{"compound": "InBiS₂", "space_group": "P2₁/m, #11", "method": "DFT-HSE06", "formation energy [eV/atom]": -0.3}
{"compound": "Mn2FeIrP2", "space_group": "Pmc21", "method": "DFT-r2SCAN", "formation energy [eV/atom]": -0.6}
{"compound": "ordered Sr₀.₇₅Ca₀.₂₅TiO₃", "space_group": "Pm, #6", "method": "DFT-PBEsol", "formation energy [eV/atom]": -3.2}
{"compound": "OsTi₃", "space_group": "Immm, #71", "method": "DFT-r2SCAN", "formation energy [eV/atom]": -0.4}